Calculated properties

Compound & Case & Functional & Remark & Reaction energy (each species adsorbed separately) [eV] \\
\hline
AlH$_2$(acac)(a) → AlH$_2$(a) + acac(a) on copper(111) & acac: acetylacetonate & r2SCAN+rVV10//rev-vdW-DF2 & this method puts whole depositions too far uphill & 1.85 \\